DFT results

| compound | symmetry | functional | remark | highest zone-center phonon frequency [cm-1] |
|---|---|---|---|---|
| orthorhombic TlK2PO4 | Imm2 | MACE-MPA-0 (machine-learned potential) | without LO-TO splitting | 949 |